- amorphous indium gallium zinc oxide with an atomic ratio of In:Ga:Zn = 2:1:2, Zn atom (bonded to 4 O; 2.44 Å from the defect) at interstitial H (charge -1; as H on metal; nearest metals Zn at 1.8 Å, In at 1.9 Å, Zn at 2.4 Å, In at 3.3 Å and Zn at 3.4 Å): r2SCAN (remark: such values missed their lab check; a learned potential made the glass; usually not the lowest form at this charge) ⁶⁷Zn quadrupole coupling constant (C_Q) 18.7 MHz, asymmetry parameter of the nuclear quadrupole interaction 0.77